Simulation summary

We ran r²SCAN on Nb at the Rh/SiO2 coincidence phase boundary, (111) plane of Rh against the O-terminated (0001) plane of α-quartz SiO2 (minimum-energy site, areal solute density 1/0.81 nm⁻², commensurate 13:4 surface cells, θ = 13.9°, ε(SiO2) = -1.5%, -1.5%) (remark: an idealized interface, with no sites tried inside the SiO2) and found that its closest Nb-O separation at the solute atom is 1.90 Å, its closest Nb-Rh separation at the solute atom is 2.29 Å, its Bader charge on the Nb solute atom is 2.31 e and its site volume of the Nb solute from Voronoi tessellation is 11.2 Å³.